Computed values

wurtzite ZnO (P6_3mc, #186), +2% axial strain in the [0001] direction / Tersoff (force field) / strain energy: 2.211 meV atom⁻¹ / tension-positive uniaxial stress: 3.089 GPa